Formula  Symmetry  Case  Theory  Remark  Result
cubic boron nitride  -  vanadium dopant on a B site, charge 0, spin 1, about Td symmetry, nucleus: N with 4 B at 1.54 to 1.57 Å, 3.98 Å from the atom with the most spin, mean of 12 alike  HSE06  -  isotropic hyperfine parameter A_iso of ¹⁴N 0.31 MHz; dipolar hyperfine coupling T of ¹⁴N (A∥ = A_iso + 2T) 0.10 MHz; CQ(¹⁴N) -0.37 MHz; ηQ 0.09; spin density integrated over the atom's Voronoi cell 0.001 electrons
wurtzite AlN  P63mc  Li on Al's site next to a vacancy of N, charge 0, spin 1/2, about Cs symmetry, nucleus: N with 4 Al at 1.85 to 1.91 Å, 1.85 Å from the atom with the most spin, mean of 2 alike, the higher in isotropic coupling's size of 2 such  r²SCAN on HSE06 geometries  in a test radical the isotropic part was over 25% off the all-electron value  isotropic hyperfine parameter A_iso of ¹⁴N 7.20 MHz; dipolar hyperfine coupling T of ¹⁴N (A∥ = A_iso + 2T) 1.70 MHz
hexagonal gallium nitride  -  interstitial Rh, charge 0, spin 1/2, about C1 symmetry, nucleus: N with 3 Ga at 1.85 to 2.10 Å and 1 Rh at 1.92 Å, 1.92 Å from the atom with the most spin  r²SCAN on HSE06 geometries  in a test radical the isotropic part was over 25% off the all-electron value  isotropic hyperfine parameter A_iso of ¹⁴N 18.2 MHz; dipolar hyperfine coupling T of ¹⁴N (A∥ = A_iso + 2T) 13.4 MHz